DFT results

1. amorphous phase of In-Ga-Zn-O with 4:2:3 cation stoichiometry, O atom (bonded to 2 In and 1 Zn at 1.90 to 2.19 Å), defect-free, quenched sample 3: LAK on r²SCAN geometries (remark: such values missed their lab check; a learned potential made the glass) ¹⁷O NMR quadrupolar coupling parameter C_Q 3.63 MHz
2. amorphous phase of InGaZnO₄ (3 K/ps quench), O atom (bonded to 1 In, 1 Ga and 2 Zn; 2.91 Å from the defect) at an O vacancy holding two H (charge +2; as one H on metal and a hydroxyl; the missing O was bonded to 1 In, 1 Ga and 1 Zn; nearest metals In at 2.0 Å, Ga at 2.0 Å, Zn at 2.5 Å, Zn at 2.9 Å and Ga at 2.9 Å): HSE06 on r²SCAN geometries (remark: such values missed their lab check; a learned potential made the glass) ¹⁷O NMR quadrupolar coupling parameter C_Q -2.76 MHz
3. amorphous In-Ga mixed oxide with a molar In-to-Ga ratio of 3:1, O atom (bonded to 4 In; 3.71 Å from the defect) at an O vacancy (charge +2; the missing O was bonded to 4 In; nearest metals In at 2.4 Å, In at 2.5 Å, In at 2.6 Å, In at 3.1 Å and In at 3.2 Å): LAK on r²SCAN geometries (remark: such values missed their lab check; a learned potential made the glass; includes a lasting rearrangement of the glass) ¹⁷O NMR quadrupolar coupling parameter C_Q -3.62 MHz
4. amorphous phase of In-Ga-Zn-O with 2:3:1 cation stoichiometry, O atom (bonded to 3 Ga; 3.59 Å from the defect) at interstitial H (charge +1; as a hydroxyl; nearest metals Ga at 2.6 Å, Zn at 2.6 Å, Ga at 2.6 Å, Ga at 2.9 Å and Ga at 3.3 Å): r2SCAN (remark: such values missed their lab check; a learned potential made the glass) ¹⁷O NMR quadrupolar coupling parameter C_Q 5.40 MHz, η_Q 0.18
5. amorphous In-Zn mixed oxide with a molar In-to-Zn ratio of 1:3, O atom (bonded to 1 In and 3 Zn at 1.93 to 2.21 Å), defect-free, quenched sample 3: r2SCAN (remark: such values missed their lab check; a learned potential made the glass) ¹⁷O NMR quadrupolar coupling parameter C_Q 2.35 MHz, η_Q 0.25
6. amorphous In-Ga-Zn oxide (In:Ga:Zn = 3:1:2), O atom (bonded to 1 In and 3 Zn; 3.09 Å from the defect) at an O vacancy (charge +2; the missing O was bonded to 1 In, 1 Ga and 2 Zn; nearest metals Ga at 1.9 Å, In at 2.4 Å, Zn at 2.4 Å, Zn at 2.9 Å and Zn at 3.0 Å): r2SCAN (remark: such values missed their lab check; a learned potential made the glass; includes a lasting rearrangement of the glass) ¹⁷O NMR quadrupolar coupling parameter C_Q 4.75 MHz, η_Q 0.07
7. amorphous In-Zn mixed oxide with a molar In-to-Zn ratio of 1:1, O atom (bonded to 1 In and 3 Zn at 1.90 to 2.17 Å), defect-free, quenched sample 2: LAK on r²SCAN geometries (remark: such values missed their lab check; a learned potential made the glass) ¹⁷O NMR quadrupolar coupling parameter C_Q 4.14 MHz
8. amorphous phase of In-Ga-Zn-O with 1:1:2 cation stoichiometry, O atom (bonded to 2 In, 1 Ga and 1 Zn; 2.47 Å from the defect) at interstitial H (charge -1; as H on metal; nearest metals Ga at 1.7 Å, In at 1.9 Å, Zn at 2.7 Å, In at 3.1 Å and Zn at 3.2 Å): r2SCAN (remark: such values missed their lab check; a learned potential made the glass; usually not the lowest form at this charge) ¹⁷O NMR quadrupolar coupling parameter C_Q -2.39 MHz, η_Q 0.55
9. amorphous Ga2O3, O atom (bonded to 3 Ga at 1.85 to 1.92 Å), defect-free, quenched sample 3: LAK on r²SCAN geometries (remark: such values missed their lab check; a learned potential made the glass) ¹⁷O NMR quadrupolar coupling parameter C_Q 4.29 MHz
10. amorphous In-Ga-Zn oxide (In:Ga:Zn = 10:1:1), O atom (bonded to 1 In and 2 Ga at 1.90 to 2.08 Å), defect-free, quenched sample 3: HSE06 on r²SCAN geometries (remark: such values missed their lab check; a learned potential made the glass) ¹⁷O NMR quadrupolar coupling parameter C_Q 4.26 MHz
11. amorphous phase of In-Ga-Zn-O with 2:1:1 cation stoichiometry, O atom (bonded to 2 In and 1 Ga; 2.91 Å from the defect) at an O vacancy (charge 0; the missing O was bonded to 1 In, 1 Ga and 1 Zn; nearest metals Ga at 1.5 Å, In at 1.9 Å, Zn at 2.5 Å, Ga at 3.4 Å and Zn at 3.5 Å): LAK on r²SCAN geometries (remark: such values missed their lab check; a learned potential made the glass) ¹⁷O NMR quadrupolar coupling parameter C_Q 3.01 MHz
12. amorphous Ga-Zn mixed oxide with a molar Ga-to-Zn ratio of 1:2, O atom (bonded to 2 Ga and 1 Zn; 2.76 Å from the defect) at interstitial H (charge -1; as a hydroxyl; nearest metals Zn at 2.4 Å, Ga at 2.5 Å, Zn at 2.5 Å, Zn at 2.5 Å and Ga at 3.0 Å): r2SCAN (remark: such values missed their lab check; a learned potential made the glass; metals trap two of the electrons, and in HSE06 such forms are almost never as stable as charge +1) ¹⁷O NMR quadrupolar coupling parameter C_Q 5.00 MHz, η_Q 0.72